DFT results

Crystal & Case & Method & Remark & Result \\
\hline
methylated amorphous SiO$_{2}$ with 2.8 Si-CH$_{3}$/nm² and 1.4 OH/nm² (model of SiOCH) & reaction [C2H3O2]* + Ru(cymene)(chd) → [C2H3O2]Ru(cymene)* + chd (Ru(cymene)(chd) = (1,3-cyclohexadiene)(p-cymene)ruthenium) at a full inhibitor layer of acetic acid (bound by AcOH + OH* → C2H3O2* + H2O; 0.7 per nm²), 1.45 nm² periodic slab model & r²SCAN+rVV10 & not checked against measurements; from a constrained structure, not a true saddle; one patch of a glass that a learned potential made; the constraint may raise the top; the slab may have a lower form; the true top may be higher & TS energy relative to separated reactants 2.51 eV; ΔE‡ (from the adsorbed state) 3.27 eV \\
clean (0001) facet of Ru & reaction C5H7O2* + H2 → Hacac + H* at a full inhibitor layer of acetylacetone (enol) (bound by Hacac → C5H7O2* + ½ H2; 2.5 per nm²), 1.57 nm² periodic slab model & r²SCAN+rVV10 & this method missed its lab check on layers' densities and losses & TS energy relative to separated reactants -0.13 eV; largest barrier from a minimum on the path itself 0.63 eV; ΔE$_{rxn}$ (separated reactants → adsorbed products) -0.20 eV; net reaction energy with reactants and products at infinite separation 1.75 eV; E(separated products) − E(separated reactants), with the surface annealed 1.42 eV; energy required to desorb the gaseous product 1.95 eV \\
bare W(110) & reaction HfCp(NMe2)3 → C11H22HfN3* + H* (by C-H scission; HfCp(NMe2)3 = (cyclopentadienyl)tris(dimethylamido)hafnium) at a full inhibitor layer of benzotriazole (bound by benzotriazole → C6H5N3*; 2.0 per nm²), less one molecule per cell,, 1.48 nm² cell & r²SCAN+rVV10 & not checked against measurements & TS energy relative to separated reactants -1.28 eV; ΔE‡ (from the adsorbed state) 1.13 eV; change in transition-state energy on inhibition, inhibited minus uninhibited, most favourable site on each surface 1.93 eV; ΔE$_{rxn}$ (separated reactants → adsorbed products) -2.51 eV \\
amorphous Al$_{2}$O$_{3}$ surface bearing 7.2 OH groups per nm² & reaction Si(nPr)Cl3 → SiC3H7Cl2* + Cl* (Si(nPr)Cl3 = trichloro(propyl)silane), 1.11 nm² periodic slab model & ωB97M-V//r²SCAN+rVV10 & r2SCAN+rVV10 missed its lab check on barriers; one patch of a glass that a learned potential made; the slab has a lower form & TS energy relative to separated reactants -0.45 eV \\
NH$_{2}$/NH-terminated amorphous Si$_{3}$N$_{4}$ (4.3 NH$_{2}$/nm², 4.3 NH/nm²) & reaction N-H* + HfCl4 → N-HfCl3* + HCl at a full inhibitor layer of dichlorodimethylsilane (bound by SiMe2Cl2 + H* → SiC2H6Cl* + HCl; 2.6 per nm²), less one molecule per cell,, 1.16 nm² periodic slab model & HSE06-D3(BJ)//r²SCAN+rVV10 & not checked against measurements; from a constrained structure, not a true saddle; its edge-sharing tetrahedra may be unusually reactive; one patch of a glass that a learned potential made; the products lie above the transition state; the slab has a lower form & TS energy relative to separated reactants -0.76 eV; change in transition-state energy on inhibition, inhibited minus uninhibited, most favourable site on each surface 0.74 eV \\
amorphous HfO$_{2}$ surface bearing 6.7 OH groups per nm² & reaction [C4H9S]* + HfCp(NMe2)3 → NMe2* + [C4H9S]Hf(C5H5)(NMe2)2 (HfCp(NMe2)3 = (cyclopentadienyl)tris(dimethylamido)hafnium) at a full inhibitor layer of butanethiol (bound by BuSH + OH* → C4H9S* + H2O; 3.3 per nm²), less one molecule per cell,, 1.19 nm² periodic slab model & ωB97M-V//r²SCAN+rVV10 & not checked against measurements; from a constrained structure, not a true saddle; one patch of a glass that a learned potential made; the constraint may raise the top; the products lie above the transition state & TS energy relative to separated reactants 0.27 eV \\